Computed values

Within transition-state theory on r2SCAN+rVV10 (no better than guessing on published processes), the initial uptake of RuO4 with no inhibitor on bare Ru(0001) versus 4H-SiC(0001), with one OH on each top Si atom (at 10 Pa precursor) (remark: this method missed its lab check on sticking probabilities; first steps on ideal surfaces, not a film's selectivity; the limits are for a further step that takes 1 s or no time; this approach missed its lab check on selectivity; uptake on Ru(0001) may be too high; uptake on hydroxylated SiC is rough) is found to have a lower-bound estimate of the decadic logarithm of the uptake-rate ratio of Ru(0001) to hydroxylated SiC at 150 °C of 15.4, a lower-bound estimate of the decadic logarithm of the uptake-rate ratio of Ru(0001) to hydroxylated SiC at 250 °C of 13.1, a lower-bound estimate of the decadic logarithm of the uptake-rate ratio of Ru(0001) to hydroxylated SiC at 350 °C of 11.6, an upper bound on log10 of the Ru(0001):hydroxylated SiC uptake-rate ratio at 150 °C of 26.3, an upper bound on log10 of the Ru(0001):hydroxylated SiC uptake-rate ratio at 250 °C of 24.5 and an upper bound on log10 of the Ru(0001):hydroxylated SiC uptake-rate ratio at 350 °C of 23.2.